nitrogen substituting for oxygen in amorphous InGaZnO4 generated with a cooling rate of 270 K/ps, at an O site originally bonded to Ga at 1.84 Å, Zn at 1.98 Å, Zn at 2.15 Å, In at 2.20 Å; DFT (r2SCAN) (remark: a learned potential made the glass; not checked against measurements, and a related check on crystals missed; one site in one model); ΔE for filling V_O with ½N2 (q = 0 → -1, EF = E_CBM, negative if favorable): -0.07 eV; ΔE for filling V_O with ½N2 (q = +2 → -1, EF = E_CBM, negative if favorable): -0.30 eV